First-principles data

compound	case	theory	remark	result
Ta adatom on free-standing monolayer 2H-MoS₂	-	HSE06	the same atoms are lower as another defect; not checked against measurements	E_f(q = 0), μ_Ta = μ(bcc Ta) 4.95 eV
reaction Ir(MeCp)(chd)* → Ir(chd)* + (MeCp)* on Ir(111) precovered with 5.6 NH per nm²	1.61 nm² cell, chd: 1,3-cyclohexadiene	r2SCAN+rVV10//rev-vdW-DF2	the same calculation in rev-vdW-DF2 missed its lab check on clean surfaces' barriers; the layer has a lower arrangement that the search missed; the search may have missed a lower arrangement of the layer; DFT didn't follow the whole path	forward activation barrier from the adsorbed reactant 1.99 eV; E_TS relative to the gas-phase reactant 0.78 eV
tetragonal PbZr₀.₅Ti₀.₅O₃(001) thin film (space group P4mm) with aluminum (001) top and bottom electrodes shorted together	16 cation planes thick, ending in (Zr,Ti)O2 below and PbO above, ordered alloy, fcc Al strained to fit the film, abrupt single-domain model, polarized toward the top interface	r2SCAN+rVV10	not checked against measurements; an electrode reconstructed; carriers spilled into the film in r2SCAN+rVV10, so barriers and fields reflect a pinned band edge, not the interface	electric field in the film perpendicular to the interfaces (positive in the polarisation direction) 3.3 MV/cm
Si–N bond rupture upon H₃PO₄ attack on the silicon nitride model compound Si(OH)₃-NHSiH₃ in aqueous media	6 further explicit waters, etchant at 1 mol/L, associative path	B3LYP-D4/C-PCM	this method missed its lab check; ωB97M-V's Si-N barriers are far below those from measured etch rates	free energy rise between the two structures that determine the ωB97M-V barrier (25 °C) 36.4 kJ/mol
m-hafnium(IV) oxide	In–Sn complex (In_Hf–Sn_Hf), charge 0, spin 1/2, about C1 symmetry, nucleus: Sn with 7 O at 2.03 to 2.44 Å, part of the defect, 5.22 Å from the atom with the most spin	DD-PBE0 on HSE06 geometries	a lower, rearranged state exists; the isotropic part lacks core polarization	¹¹⁹Sn isotropic hyperfine parameter 2.50 MHz; anisotropic ¹¹⁹Sn hyperfine coupling constant b (A∥ = a + 2b) -0.18 MHz
Si at the Σ13 (510)[001] symmetric tilt grain boundary in fcc Al	substituting for Al, 0.82 solute atoms per nm²	r2SCAN + Landauer transport	this method missed its lab check on pure metals' clean boundaries; may not be converged	solute-induced increase in specific grain boundary resistance -0.005 fΩ m²; ASR (area-specific resistance) 0.293 fΩ m²; mean electron reflection probability 29.9 %; area-normalized Landauer conductance 1.021 ×10¹⁵ S/m²
gaseous SiH3F	name: fluorosilane	G0W0@ωB97X-D3(BJ)//ωB97X-D3(BJ)	not checked against measurements	negative of the energy of occupied level 5 relative to vacuum, counted from the highest, degenerate levels grouped 37.3 eV
interstitial P impurity in the subsurface of Rh(211) (stepped)	1.4 P atoms/nm², most stable site 2.15 to 4.3 Å deep	BEEF-vdW on rescaled rev-vdW-DF2 geometries	the same calculation in rev-vdW-DF2 missed its lab check on pure metals; a host atom moved far off its site; metastable, as a structure with a displaced host atom lies lower	absorption energy of P relative to PH₃(g) − 3/2 H₂(g) (negative = exothermic) 0.35 eV; energy relative to adsorbed P 3.00 eV